Calculated properties

Ru(PF2)_ads on ruthenium (0001); r2SCAN+rVV10//rev-vdW-DF2 (remark: the same calculation in rev-vdW-DF2 missed its lab check); formation energy (against Ru(s), HF(g), PH3(g) and H2(g)): -1.64 eV